- amorphous indium-zinc oxide (1:2 In:Zn), O atom (bonded to 2 In and 2 Zn; 2.85 Å from the defect) at an O vacancy (charge 0; the missing O was bonded to 3 In and 2 Zn; nearest metals Zn at 1.6 Å, In at 1.9 Å, In at 2.4 Å, Zn at 2.4 Å and In at 2.7 Å): HSE06 on r²SCAN geometries (remark: such values missed their lab check; a learned potential made the glass; includes a lasting rearrangement of the glass) ¹⁷O quadrupole coupling constant (C_Q) 3.99 MHz